DFT results

Ca₂LaAu₂ in No. 127
functional: HISS
remark: doubtful
average DOS within approximately ±0.2 eV of the Fermi level: 0.461 states/eV per atom